First-principles data

1. TaN (P-6m2), free-standing (0001) slab, 1.3 nm thick,, 9 atomic layers, both faces Ta-terminated, with 6.7 N atoms/nm² adsorbed in an ordered layer on the top face, 300 K, current along [11-20]: PBEsol + non-self-consistent spin-orbit coupling on rescaled r²SCAN geometries (remark: not checked against measurements; a slightly lower magnetic state may exist) ballistic electrical conductance per unit transverse length 7.60 G₀/nm, ballistic Landauer conductance per cross-sectional area G/A 0.456 ×10¹⁵ S/m², Sharvin conductance per unit area relative to the bulk value 24.0, conductivity normalised by its bulk value at the same constant τ 23.0
2. 5 Ti(N(CH3)2)4 + 3 Si2H6 → Ti5Si3 + 20 CH3NCH2 + 13 H2 + 3 SiH4 (Ti5Si3 solid, all other species gaseous): ωB97M-V with measured sublimation enthalpies and rev-vdW-DF2's formation energy of the solid (remark: this method missed its lab check) ΔH(298 K) of reaction 19.45 eV
3. GaN, Li-for-Ga substitution complexed with a Zn-for-Ga substitution, net spin 2 μB at charge -1 and 1 μB at charge -2: DFT-HSE06 (remark: the pair isn't bound at some charges) mass-weighted lattice relaxation ΔQ between the -1 and -2 charge states 1.80 amu^½ Å, maximum atomic displacement between charge states -1 and -2 0.18 Å
4. the reaction Cu(hfac)(cod)* → Cu(CF3C(O)CC(CF3)O)(cod)* + H* on Al/Cu-terminated θ-CuAl2(101), cod: 1,5-cyclooctadiene, hfac: hexafluoroacetylacetonate: optB88-vdW//rev-vdW-DF2 (remark: the same calculation in rev-vdW-DF2 missed its lab check; the surface itself rearranges; the barrier may be too low, as DFT didn't follow the whole path; a much lower path may exist; it probably has a faster way to split) activation energy from the adsorbed reactant 1.96 eV, apparent activation barrier, referenced to the gas-phase reactant -0.72 eV
5. 1,3-cyclohexadiene adsorbed on Ru(0001) precovered with 2.9 PF3 per nm², 1.02 nm² cell, chd: 1,3-cyclohexadiene: rev-vdW-DF2 d_min(C–Ru), adsorbate C to surface Ru 2.18 Å, d_min(H–Ru), adsorbate H to surface Ru 1.89 Å, longest C-C bond length in the adsorbate 1.53 Å, adsorbate C–H bond length 1.16 Å
6. SiC (F-43m), substitutional B on the C site at the Si-core 90° Shockley partial, Burgers vector 1/6⟨112⟩, line along ⟨110⟩, glide plane (111), core structure: glide set, with the double-period reconstruction, one defect per 12.3 Å of line: DFT-r2SCAN (remark: this method missed its lab check in Si) dislocation binding energy for a Fermi level 0.52 eV above the valence band maximum, positive if attractive 2.22 eV, dislocation binding energy for a Fermi level 1.72 eV above the valence band maximum, positive if attractive 1.02 eV
7. non-crystalline In–Ga–Zn oxide with [In]:[Ga]:[Zn] = 2:1:2, Zn atom (bonded to 4 O; 3.45 Å from the defect) at interstitial H (charge -1; as H on metal; nearest metals Zn at 1.6 Å, In at 1.9 Å, Ga at 3.4 Å, Zn at 3.5 Å and Zn at 3.5 Å): DFT-r2SCAN (remark: such values missed their lab check; a learned potential made the glass; usually not the lowest form at this charge) QCC C_Q for Zn-67 23.5 MHz, EFG asymmetry parameter η 0.86
8. cleavage of Hf–O in Hf(OH)3–OY(OH)2(H2O) by HF2⁻ (aq.), doped or mixed HfO2 cluster model, 3 further explicit waters, etchant at 1 mol/L, a path on which the metal first binds the new group: ωB97M-V/SMD//B3LYP-D4 (remark: this method missed its lab check; the change with temperature is unreliable; the metal has fewer neighbors than in many solids, so may react far more easily than its film; the metal may hold too few waters; ωB97M-V's barriers on metals are below measured ones; forms with a further bridge, which can be much lower, were left out) overall free-energy barrier ΔG‡ (80 °C, largest climb from the reactants or any earlier minimum) 70.9 kJ/mol, log10 of the per-bond transition state theory rate in s⁻¹ at 80 °C in 1 M etchant 2.4
9. subsurface interstitial F under the Co/Si-terminated CoSi(100) surface, 1.3 F atoms/nm², most stable site up to 2.15 Å deep: BEEF-vdW on rescaled rev-vdW-DF2 geometries (remark: the same calculation in rev-vdW-DF2 missed its lab check on pure metals) energy referenced to fluorine adsorbed on the surface 5.26 eV
10. vacancy-compensated Gd-doped ZrO2 in the antipolar Pbca structure, 12.5% Gd on cation sites, 3.12% V_O on O sites, clamped to the polar phase's (111) plane at +2% biaxial strain, in its own lowest orientation, one quasi-random Zr28Gd4O62 cell: r²SCAN+rVV10 effective coordination number of Gd 6.8, average bond length of Gd 2.336 Å, effective coordination number of Zr 6.5, average bond length of Zr 2.152 Å, effective coordination number of O 3.3, average bond length of O 2.165 Å
11. the third transition state in the aqueous cleavage of the Si-Ge bond of Si(GeH3)(SiH3)(OH)-GeH3 (a cluster model of SiGe) by HF, 3 further explicit waters, etchant at 1 mol/L, associative path; at this point: 2 H transfers: B3LYP-D4/C-PCM Si–Ge_LG distance (LG: leaving group) 4.156 Å, magnitude of the imaginary vibrational frequency 1141 cm^-1
12. Si(001) with an overlayer of Si4O5N2, Si atom (bonded to 1 H at 1.47 Å, 1 N at 1.71 Å and 2 Si at 2.33 to 2.35 Å; bonded to the added H; 1.2 Å into the Si from the interface) at interstitial H (charge -1; 0.1 Å into the amorphous Si4O5N2 from the interface) in a stack: r²SCAN ΔSCF on HSE06 geometries (remark: atoms' shifts narrowly missed their lab check; one small model of the interface; the frozen core made Si's shifts 12% too large in test molecules) ΔE_B(Si 2p) referenced to the mean E_B inside the Si without the defect 0.12 eV
13. β-Ga2O3 (C2/m), N on O's site next to S on O's site, charge 0, spin 1/2, on the O site with 3 Ga at a mean 1.91 Å and the O site with 3 Ga at a mean 1.87 Å, about C1 symmetry, nucleus: S with 3 Ga at 2.19 to 2.28 Å, part of the defect, 3.21 Å from the atom with the most spin: r²SCAN on HSE06 geometries (remark: this charge is never the stable one; the isotropic part lacks core polarization) A_iso(³³S) 0.83 MHz, ³³S anisotropic hf interaction constant b (A_parallel = a_iso + 2b) 3.40 MHz
14. the reaction Al(Me-amd)Cl2* → AlCl2* + Me-amd* on Al-terminated Ni2Al3(10-11), Me-amd: N,N'-dimethylacetamidinate: rev-vdW-DF2 (remark: this method puts whole depositions too far uphill) ΔE_r (each adsorbed species calculated separately) 0.22 eV
15. ordered Ga0.25Al0.75P (P-43m), Mn-for-Ga substitution, an ordered alloy: r²SCAN with HSE06 band edges (remark: this method missed its lab check on levels) zero-phonon line for electron capture in charge state 0 1.55 eV, relaxation energy for electron capture in charge state 0 0.26 eV, mean phonon energy ħω for electron capture at q = 0 39 meV, Huang–Rhys factor S (lower bound, electron capture, q = 0) 6.6, classical nonradiative multiphonon (NMP) barrier for electron capture in charge state 0 1.62 eV, photoluminescence linewidth at 300 K for recombination of a conduction-band electron with the defect in charge state 0 0.30 eV
16. α-Al2O3 (R-3c), Na on Al's site, net spin 2 μB at charge 0 and 1 μB at charge -1: DFT-HSE06 mass-weighted lattice relaxation ΔQ between the 0 and -1 charge states 1.51 amu^½ Å, maximum atomic displacement between charge states 0 and -1 0.13 Å
17. short-circuited IrAl(110)/wurtzite AlN(0001)/IrAl(110) capacitor, 8 cation planes thick, CsCl-type IrAl strained to fit the film, abrupt single-domain model, polarized from bottom to top, with one N moved from the film's outermost layer into the electrode at the bottom interface, one per 83 Å², neutral cell, planes counted from the interface that the polarization points away from: r²SCAN+rVV10 (remark: not checked against measurements; the electrode is strained by up to 5.8%; an electrode reconstructed; the defect may be spread over several sites) electronic density of states D(E_F) in cation layer 1 0.0097 per eV per cation, electronic density of states D(E_F) in cation layer 2 0.0010 per eV per cation, electronic density of states D(E_F) in cation layer 3 9.7e-05 per eV per cation, electronic density of states D(E_F) in cation layer 4 1.5e-05 per eV per cation
18. non-crystalline In–Ga–Zn oxide with [In]:[Ga]:[Zn] = 3:2:1, metal atom (of those within 4 Å) whose 1s level changes most at an O vacancy (charge +2): LAK on r²SCAN geometries (remark: such values missed their lab check; a learned potential made the glass; some sites include a lasting rearrangement of the glass) absolute ⁷¹Ga C_Q (mean of 9 sites where that metal is Ga) 23.9 MHz, ⁷¹Ga nuclear quadrupole coupling constant C_Q (smallest absolute value, 9 sites with Ga in that position) 9.4 MHz, upper end of the range of unsigned ⁷¹Ga quadrupole couplings C_Q at 9 such gallium sites 38.3 MHz, SD (1σ) of absolute ⁷¹Ga C_Q values (9 Ga sites) 9.6 MHz
19. ordered AlSb0.75As0.25 (P-43m), F-for-As substitution, an ordered alloy: DD-RSH-CAM r_min(F–Al), charge state q = +2 1.89 Å, F displacement from the ideal lattice site, charge state +2 1.11 Å, r_min(F–Al), charge state q = 0 1.88 Å, F displacement from the ideal lattice site, charge state 0 1.38 Å, r_min(F–Al), charge state q = -2 1.76 Å, F displacement from the ideal lattice site, charge state -2 1.32 Å
20. amorphous In-Ga mixed oxide with a molar In-to-Ga ratio of 1:2, Ga atom (bonded to 4 O; 3.92 Å from the defect) at an O vacancy (charge +2; the missing O was bonded to 1 In and 2 Ga; nearest metals Ga at 2.0 Å, Ga at 2.1 Å, In at 2.2 Å, Ga at 3.3 Å and Ga at 3.5 Å): DFT-r2SCAN (remark: such values missed their lab check; a learned potential made the glass; the sign means little, as η is near 1) ⁷¹Ga C_Q -12.8 MHz, EFG asymmetry parameter η 0.97
21. reaction 3 Al(CH3CH(CH2)CH3)3(g) + Cu(acac)2(g) → CuAl(s) + 2 Al(CH3CH(CH2)CH3)2(acac)(g) + 5 CH3C(CH2)CH3(g) + 5/2 H2(g), acac: acetylacetonate: r²SCAN+rVV10//rev-vdW-DF2 (remark: this method missed its lab check, putting depositions too far uphill) reaction energy without zero-point or thermal corrections -1.81 eV, free energy change of the reaction at 200 °C, 1 bar of each gas -6.13 eV, free energy change of the reaction at 300 °C, 1 bar of each gas -6.89 eV, free energy change of the reaction at 400 °C, 1 bar of each gas -7.65 eV
22. reaction CoCp2(g) + 2/3 Si3H8(g) → CoSi2(s) + 5 C2H2(g) + 8/3 H2(g): ωB97M(2) with measured sublimation enthalpies and rev-vdW-DF2's formation energy of the solid (remark: the same calculation in ωB97M-V missed its lab check) ΔH(298 K) of reaction 8.29 eV
23. reactant complex of the gas-phase ligand exchange NbBr5 + Al(N(CH3)2)3 → Nb(N(CH3)2)Br4 + Al(N(CH3)2)2Br, singlet: PW6B95-D3(BJ)//ωB97X-D3(BJ) (remark: not checked against measurements) enthalpy relative to the separated reactants at 298 K -50.3 kJ/mol
24. Re (P6_3/mmc), free-standing (0001) slab, 2.23 nm thick,, 10 atomic layers, 300 K, current along [1-100]: DFT-r2SCAN (remark: not checked against measurements) width-normalized ballistic conductance at ΔE_F = -0.2 eV 37.4 G₀/nm, width-normalized ballistic conductance at ΔE_F = -0.1 eV 32.8 G₀/nm, width-normalized ballistic conductance at ΔE_F = +0.1 eV 28.8 G₀/nm, width-normalized ballistic conductance at ΔE_F = +0.2 eV 28.0 G₀/nm
25. Si (Fd-3m), substitutional V on the Si site at a perfect 60° dislocation, Burgers vector 1/2⟨110⟩, line along ⟨110⟩, glide plane (111), core structure: glide set, with a 5/7 ring and its core atoms paired along the line, one defect per 15.4 Å of line: dielectric-dependent r²SCAN hybrid on r²SCAN geometries (remark: the same calculation in r2SCAN missed its lab check) defect–dislocation interaction energy at E_F = E_g/2 above the VBM, attraction counted as positive, charge 0 at the core and -1 in bulk 1.14 eV
26. amorphous In-Ga-Zn oxide (In:Ga:Zn = 10:1:1), O atom (neighbours Zn at 2.05 Å (which has 4 O), In at 2.07 Å (5 O), In at 2.22 Å (6 O), In at 2.40 Å (6 O)), defect-free, quenched sample 6, 1 eV broadening, energy scale calibrated to ZnO's measured peak: LAK with a full core hole on r²SCAN geometries (remark: not checked against measurements; a learned potential made the glass) peak absorption cross section at the oxygen K edge (1st peak out of 2) 1.05 Mb, O K-edge XAS peak cross-section (peak 2 of 2) 0.61 Mb
27. a-InGaZnO4 (6.9 OH/nm²), band of the symmetric N-C stretch of CH2 bonded to C and N (mixed with the N-Si stretch of SiH2 bonded to N and O; rock of CH3 bonded to C; the lower in wavenumber of 2 such; one mode per cell) at the reacting site before the step O-SiH2(NEt2)* + H2O → O-SiH2(OH)* + HNEt2 (earlier: SiH2(NEt2)2 binds at O-H and loses NEt2 as HNEt2), 1.2 nm² cell: r²SCAN+rVV10 (remark: such values missed their lab check in r2SCAN+rVV10; one small patch, and a learned potential made the glass) harmonic frequency 662 cm^-1
28. Ni3Si (Pm-3m), migration of the I interstitial, at rest I takes a site of Si and pushes that atom out, under 1 bar of I2, as if the solution stayed dilute and no compound formed: PBEsol + harmonic transition-state theory on rescaled r²SCAN geometries and vibrations (remark: not checked against measurements; the lowest interstitial has a host atom off its site, which may take a high barrier to reach; the whole cell distorts with the interstitial, so it may depend much on the cell's size; the small cell strains the interstitial, raising its energy; the small cell strains the saddle, raising its energy; one saddle of the network is mostly a move of host atoms, with an assumed prefactor; a lower path may have been missed; reaching this path from the most stable site may cost more) base-10 logarithm of the permeability in atoms per meter per second at 100 °C -108.9, base-10 logarithm of the permeability in atoms per meter per second at 400 °C -52.7, base-10 logarithm of the permeability in atoms per meter per second at 800 °C -26.6
29. bare Rh(111), band of the symmetric N-H stretch of NH2 bonded to two Rh (2 modes per cell) at the reacting site after the step N2H4 → NH2* + NH2* (N2H4 dissociates at its N-N bond), 1.0 nm² cell: DFT-PBEsol (remark: not checked against measurements; the product may have lower forms) infrared intensity per cell for polarization perpendicular to the surface 3.5 km/mol
30. alpha-WB (I41/amd): r²SCAN + Boltzmann transport (remark: this method missed its lab check) ρ_ph along the a axis at 673 K 33.9 μΩ-cm, ρ_c(673 K), phonon-limited 47.7 μΩ-cm, phonon-limited electrical resistivity at 673 K, averaged over directions 37.5 μΩ-cm
31. tetragonal PbTiO3, Sc-for-Ti substitution: DFT-HSE06 (remark: this charge state isn't settled) r_min(Sc–O), charge state q = +1 2.00 Å, Sc displacement from the ideal lattice site, charge state +1 0.15 Å, r_min(Sc–O), charge state q = -1 1.93 Å, Sc displacement from the ideal lattice site, charge state -1 0.06 Å
32. F-43m GaSb containing 2.7×10²⁰ cm⁻³ of S_Sb defects (1.56% of Sb sites), periodic array of neutral dopants, at the undoped r2SCAN+rVV10 lattice, no spin-orbit coupling: DFT-r2SCAN (remark: not checked against measurements) calculated band gap of the pristine host 0.506 eV